Crystal, Symmetry, System, Method, Result
Hf3Pd2Si3 (hafnium palladium silicide), "Cmcm, #63", -, r2SCAN, "CIELAB lightness 75; CIELAB a* (+ red, − green) 3; yellowness (b*) 1; C* (CIELAB color) 3"
MgAlB4 (magnesium aluminum boride), "Pbam, #55", -, r2SCAN, mean Bader basin volume V_Bader of Mg 5.2 Å^3; mean Bader basin volume V_Bader of Al 4.1 Å^3; mean Bader basin volume V_Bader of B 11.6 Å^3
TiNiSi-type LaPtSn, "Pnma, #62", -, r2SCAN, worst-axis ρ_0λ 30.1 ×10⁻¹⁶ Ω m²
K2SrSnCl6, R3, 119Sn Mössbauer spectrum, r2SCAN+rVV10, Sn isomer shift relative to CaSnO3 or SnO2 4.37 mm/s; quadrupole splitting ΔE_Q of Sn -0.05 mm/s; Sn-site V_zz 0.59 ×10²¹ V/m²; asymmetry parameter of the electric field gradient at Sn 0.00